formula	symmetry	experiment	theory	calculated direct gap Eg,dir [eV]
corundum-type In₂S₃	-	In2S3 (β, I41/amd): smallest direct gap 2.0 eV (300 K, optical)	DD-r²SCANH	2.011
AgInTe₂O₈	C2/m	-	HSE06	2.028